Computed values

Formula, Symmetry, System, Functional, Remark, Result
C–H bond scission of adsorbed CH to C* and H* on Ru(0001), -, -, rev-vdW-DF2, this method missed its lab check, activation energy from the adsorbed reactant 0.84 eV
gaseous SiMeCl2, -, name: dichloro(methyl)silicon, ωB97X-D3(BJ), -, vibrational zero-point energy 1.100 eV; lowest harmonic vibrational frequency 160 cm⁻¹; highest harmonic frequency ω_max 3168 cm⁻¹
single gas-phase pair of neutral Co and Nb atoms, -, "lowest state found, referenced to the free atoms", scalar-relativistic LDA, not checked against measurements, interatomic potential at 1.2 Å 28.89 eV; interatomic potential at 1.3 Å 13.85 eV; interatomic potential at 1.4 Å 4.931 eV; interatomic potential at 1.5 Å -0.182 eV; interatomic potential at 1.6 Å -2.982 eV; interatomic potential at 1.8 Å -5.009 eV
diamond cubic Si, -, "In-Sn pair (In_Si–Sn_Si), charge 0, spin 1/2, about C3v symmetry, nucleus: Si with 4 Si at 2.35 to 2.36 Å, 3.76 Å from the atom with the most spin, mean of 3 alike", HSE06, -, net unpaired spin inside the atomic Voronoi polyhedron 0.030 electrons; Ns↑ − Ns↓ in the atom's PAW sphere 0.001 electrons; net p-electron spin within the atom's projector augmented-wave sphere 0.012 electrons; atomic d spin population ρd (PAW sphere) 0.002 electrons
"W(CO)6 adsorbed on hydroxylated monoclinic HfO2(-111), with 2.3 terminal OH and 2.3 bridging OH per nm²", -, "coverage 0.76 per nm², intact", r2SCAN+rVV10, a bond of the surface opens, adsorbate net charge from Bader analysis -0.24 e; vacuum level shift ΔE_vac due to adsorption 0.33 eV
gaseous ZrCl2(OEt), -, name: dichloro(ethoxo)zirconium, ωB97M-V//ωB97X-D3(BJ), -, cation relaxation energy (E_relaxed − E_neutral geometry) -0.26 eV; change in anion energy upon geometry optimization from the neutral structure -0.08 eV
a-InGaZnO4 at a low density of 5.53 g/cm³, -, "O atom (bonded to 2 In and 1 Zn at 1.79 to 2.12 Å), pristine, quenched model 3", HSE06 on r2SCAN geometries, such values missed their lab check; a learned potential made the glass, ¹⁷O quadrupole coupling C_Q (eQV_zz/h) 5.06 MHz
monoclinic P21/c Hf0.5Zr0.5O2, -, "film constrained in plane to the (101) net of the polar phase, biaxially strained by +2%, own lowest-energy orientation, alloy modeled by one Hf16Zr16O64 SQS", r2SCAN+rVV10, -, Born effective charge Z* of Hf (average) 5.21 e; Born effective charge Z* of Zr (average) 5.29 e; Born effective charge Z* of O (average) -2.62 e
gaseous ReH4⁻, -, "quintet, anion of: rhenium tetrahydride", ωB97X-D3(BJ), -, vibrational zero-point energy 0.548 eV; lowest harmonic vibrational frequency 327 cm⁻¹; highest harmonic frequency ω_max 1830 cm⁻¹
the gas-phase abstraction AlH(CH3)2 + Cl → AlH(CH2)(CH3) + HCl, -, -, PBE0-D3(BJ)//ωB97X-D3(BJ), -, ΔH of reaction at 298 K -23.8 kJ/mol
amorphous Si3N4 with 4.3 NH2 and 4.3 NH per nm², -, "reaction [CH3O3S]* + MoO2Cl2 → Cl* + [CH3O3S]MoO2Cl at a full inhibitor layer of methanesulfonic acid (bound by MeSO3H + NH2* → CH3SO3* + NH3; 3.4 per nm²), less one molecule per cell,, 1.16 nm² cell, gas at 10 Pa", transition-state theory on optB88-vdW//r2SCAN+rVV10, not checked against measurements; its edge-sharing tetrahedra may be unusually reactive; one patch of a glass that a learned potential made; the slab has a lower form; with estimated vibrations, log10 of the forward rate constant from the adsorbed state (s⁻¹) at 400 °C -5.1
butanal adsorbed on amorphous SiO2 with 4.1 OH per nm², -, "coverage 0.69 per nm², reacted: its O on 1 Si, 1 of its C on 1 O, inserted into a surface bond, and in the surface 1 Si-O bond opened", RPBE-D3//r2SCAN+rVV10, "the same calculation in r2SCAN+rVV10 missed its lab check; one small patch, and a learned potential made the glass; the surface is metastable, as it has a lower form; other products may be lower", "adsorption energy with surface reaction, referenced to the gas-phase molecule (exothermic negative) -1.21 eV"
gaseous TaF4Cl, -, name: chlorotetrafluorotantalum, ωB97X-D3(BJ), -, maximum bond angle θ(F-Ta-F) 173 deg
gas-phase dissociative electron attachment e⁻ + GeMe2(OH)2 → GeMe(OH)2 + CH3⁻, -, -, r2SCAN-D4//ωB97X-D3(BJ), not checked against measurements, thermodynamic threshold (T = 0 K) 3.25 eV
Hf2Si, I4/mcm, stoichiometric crystal, RPBE + transition-state theory with r2SCAN vibrations, the same calculation in r2SCAN missed its lab check on diffusion in compounds; a lower path may exist, "local Arrhenius slope −kB ∂ln D/∂(1/T) at 300 °C for net-transport, non-tracer D of Hf along c 5.35 eV; log10 of the mass-transport (non-tracer) diffusion coefficient of Hf along the c axis in cm²/s at 100 °C -72.7; log10 of the mass-transport (non-tracer) diffusion coefficient of Hf along the c axis in cm²/s at 300 °C -47.5; log10 of the mass-transport (non-tracer) diffusion coefficient of Hf along the c axis in cm²/s at 400 °C -40.5"
gas-phase dissociative ionization e⁻ + toluene → C7H7⁺ (SMILES Cc1[c]cccc1) + H + 2 e⁻, -, -, B2GP-PLYP-D3(BJ)//ωB97X-D3(BJ), this method's mean absolute error is over its lab check's limit, thermodynamic threshold (T = 0 K) 12.66 eV
an O vacancy holding two H in amorphous In-Ga-Zn oxide (In:Ga:Zn = 2:1:2), -, mean over sites, HSE06 + transition-state theory with r2SCAN prefactors, a learned potential made the glass; not checked against measurements; a larger cell would probably lower r2SCAN's barrier at some sites, "log10(Γ/s⁻¹) of the minimum-barrier 2 H(metal) → H(metal) + hydroxyl transition, q = 0, T = 100 °C -2.4; log10(Γ/s⁻¹) of the minimum-barrier 2 H(metal) → H(metal) + hydroxyl transition, q = 0, T = 250 °C 2.0; log10(Γ/s⁻¹) of the minimum-barrier 2 H(metal) → H(metal) + hydroxyl transition, q = 0, T = 400 °C 4.6"
the reaction AlHCl* → AlCl* + H* on Cu(111), -, -, RPBE//rev-vdW-DF2, -, activation energy from the adsorbed reactant 0.04 eV
"AlN(10-10), with one NH2 on each top Al and one H on each top N", -, "band of the rock of CH3 bonded to Si (mixed with the rock of NH2 bonded to Al; the 2nd highest in wavenumber of 3 such; 2 modes per cell) at the reacting site after the step N-H* + SiMe3(NMe2) → N-SiMe3* + HNMe2, 0.9 nm² cell", r2SCAN+rVV10, the product may have lower forms, harmonic wave number of the lowest-energy mode in the band 752 cm⁻¹; highest harmonic frequency in the band 765 cm⁻¹; harmonic vibrational frequency for an electric field normal to the surface 759 cm⁻¹; harmonic wavenumber for an electric field parallel to the surface 753 cm⁻¹
hexagonal La2O3, -, "O vacancy, charge -1, spin 1/2, on the O site with 6 La at a mean 2.73 Å, about C3v symmetry, nucleus: La with 7 O at 2.31 to 2.75 Å, 3.98 Å from the atom with the most spin, mean of 3 alike", PBEsol on HSE06 geometries, this charge is never the stable one; the defect's images may have set the spin's place, net unpaired spin inside the atomic Voronoi polyhedron 0.008 electrons
B diffusion toward the bulk at the tetragonal MoSi2(112) surface with Si termination, -, "1.2 B atoms per nm², from the lowest-energy adsorption site to the lowest-energy subsurface site at depth ≤ 2.15 Å", r2SCAN+rVV10 on rescaled rev-vdW-DF2 geometries, not checked against measurements, "effective barrier for the overall process, ZPE not included 0.36 eV"
surface step IrCl(CO)3* + Zn* → Ir(CO)3* + ZnCl* on the (111) face of iridium, -, -, rev-vdW-DF2, this method missed its lab check; a lower minimum lies just before the saddle; the top lies below the separated reactants or products, Ea relative to separately adsorbed reactants -0.15 eV
reaction dmap* → CH3N(CH3)CH2C(CH3)O* + H* on Ni(111), -, dmap: 1-dimethylamino-2-propoxide, r2SCAN+rVV10//rev-vdW-DF2, not checked against measurements, ΔE of reaction with adsorbates at infinite separation 0.29 eV
gas-phase dissociative electron attachment e⁻ + AsH2(NHtBu) → AsH2⁻ + NHtBu, -, -, ωB97M-V//ωB97X-D3(BJ), not checked against measurements, thermodynamic threshold (T = 0 K) 1.31 eV